Computed values

Task: estimate the DD-RSH-CAM result for Ag substituting for Sr (site 2 of 2) in alpha-SrSiO3 (C2/c) (1 in 6).
Answer: computed gap between filled and empty levels 5.369 eV, net spin moment of the cell 1 μB and largest spin moment on one atom 0.654 μB

Q: What does HSE06 give for the (11-20) facet of RbIrPoO6 (P312) (5.5 Å thick layer)?
A: The net moment is 0.1 μB per atom.

Q: What does MS-B86bl give for the (101) facet of RhPd5 intermetallic (P4/mmm) (5.3 Å thick layer)?
A: The work function is 4.8 eV.

Task: estimate the WC result for Ni substituting for Si in Si2CN4 (Pc) (1 in 8) (remark: doubtful: it includes the strain energy of another functional's geometry).
Answer: substitution energy 6.7 eV

Q: What does TASK give for the (10-10) facet of magnesium nitride (Mg3N2) (P63/mmc) (9.0 Å thick layer)?
A: The ionization potential is 2.8 eV.

Task: estimate the MACE-MPA-0 (machine-learned potential) result for neutral V_Sc (site 2 of 2) in Sc3Pd12Sn intermetallic (P4/mmm) (32-atom simulation cell, with respect to the elemental phases).
Answer: defect formation energy 4.8 eV

Task: estimate the PBEsol result for the (110) surface of NbW2Ge2Si4 (I4mm) (4.6 Å film).
Answer: surface energy 2.1 J/m²

Task: estimate the LDA result for Au_Ag in SrAg2Al3 intermetallic (P6/mmm) (on 1 of 12 sublattice sites).
Answer: density of states within about 0.4 eV of the Fermi level 0.291 states/eV per atom

Q: What does r²SCAN+rVV10 give for the (110) surface of MnAgZn (P4/nmm) (7.9 Å film)?
A: The surface energy is 1.9 J/m².

Q: What does HSE06 give for MgPd3Au3 intermetallic (P63/m)?
A: The density of states within about 0.4 eV of the Fermi level is 0.229 states/eV per atom.

Task: estimate the r2SCAN result for a (110) slab of BaSrIn intermetallic (t ≈ 14 Å, outermost Ba atoms replaced with Ca).
Answer: density of states within about 0.2 eV of the Fermi level 1.401 states/eV per atom

Task: estimate the PBEsol result for the (11-20) surface of Ga4NP2Sb (P3m1) (3.8 Å film).
Answer: ionization potential 5.5 eV

Task: estimate the r²SCAN-L result for La6Co2Ni intermetallic (P-31m) (remark: doubtful: it includes the strain energy of another functional's geometry).
Answer: energy of formation -0.1 eV per atom

Task: estimate the r2SCAN result for the (11-20) facet of lutetium lanthanum oxide (LuLaO2) (R-3m) (5.1 Å thick layer).
Answer: density of states within about 0.2 eV of the Fermi level 0.493 states/eV per atom

Task: estimate the r2SCAN result for Ca2HfIr3 intermetallic (P63/mmc).
Answer: volume 19 Å³ per atom

Q: What does HSE06+D3(BJ) give for an ultrathin sheet of AcSbOSe2 (P4/nmm) (1-layer slab)?
A: The computed band gap is 0.4 eV.

Q: What does r2SCAN give for Y3NiIn5 intermetallic (P31m)?
A: The lattice constant a is 7.434 Å and the lattice constant c is 4.413 Å.

Task: estimate the MACE-MPA-0 (machine-learned potential) result for Ta3VCo2 intermetallic (Fmm2).
Answer: shear modulus (Hill average) 64.57 GPa, Young's modulus (Hill average) 175.9 GPa, highest zone-centre vibration of the computed cell 240.6 cm⁻¹, energy of mixing from Ta2Co and V2Co in the I4/mcm structure 9.810 meV/atom, Poisson's ratio (Hill average) 0.362 and longitudinal speed of sound in a polycrystal 4.774 km/s

Task: estimate the HSE06 result for the (001) surface of RbBeI3 (C2/m) (6.0 Å film).
Answer: computed band gap 5.0 eV

Q: What does HSE06 give for the (001) surface of Cs2TlVSe4 (I-42m) (11.5 Å film)?
A: The electron affinity is 3.6 eV.

Q: What does MACE-MPA-0+D3(BJ) (machine-learned potential) give for NaLiScSbS4 (P2/m)?
A: The energy of formation is -1.4 eV per atom.

Task: estimate the PBEsol result for the (100) facet of barium zinc bismuth antimonide (BaZnBiSb) (I4/mmm) (6.8 Å thick layer).
Answer: work function 3.8 eV

Q: What does HSE06 give for LaTaN2O (Fmmm) (remark: doubtful: the k-mesh, or the interpolation on it, may be too coarse)?
A: The onset of strong absorption (10 per μm) is 2.413 eV.

Q: What does r2SCAN give for the (10-10) facet of w-InN (9.2 Å thick layer)?
A: The ionization potential is 5.2 eV.